Calculated properties

Calculations on Bi2Si2O7 (C2/m, #12) with DFT-HSE06 yield a smallest first-neighbour distance of silicon of 1.624 Å and a d_max from Si to its first coordination shell of 1.646 Å. Calculations on In4SiO8 (C2/m, #12) with DFT-r2SCAN yield a smallest first-neighbour distance of silicon of 1.688 Å and a d_max from Si to its first coordination shell of 1.688 Å. With DFT-PBEsol, we obtain for Ni2NpSi2 (I4/mmm, #139) ((110) biaxial strain, ε∥ = +2.25%, ε⊥ = 0) (remark: doubtful) a smallest first-neighbour distance of silicon of 2.313 Å.